Within r²SCAN, Hf5Ga2C3 in R-3m is found to have a K$_{0}$ of 161 GPa.

La2GeTe4 in I-42d was studied in HSE, where its computed direct band gap equals 1.31 eV.

Ca$_{2}$Na$_{2}$Si$_{5}$O$_{13}$ in P-1, No. 2 was studied in Boltzmann equation in r2SCAN, where its off-diagonal fraction κ$_{OD}$/κ$_{L}$ at 300 K (BTE, r2SCAN) equals 41.00 %, its lattice thermal conductivity anisotropy ratio κ$_{max}$/κ$_{min}$ at 300 K (BTE, r2SCAN) equals 1.54, its lattice contribution to the thermal conductivity along the least conducting axis at 300 K, calculated by solving the BTE with the r²SCAN functional equals 1.33 W m-1 K-1, its mean fractional phonon linewidth at T = 300 K from r²SCAN Boltzmann transport calculations equals 3.60 % and its average lattice thermal conductivity at 300 K (r2SCAN) equals 1.77 W m-1 K-1.

Within HSE, Bi$_{2}$GeTe$_{4}$ in R-3m, No. 166 is found to have a computed energy gap of 0.86 eV. As measured, it has a band gap of 0.18 eV.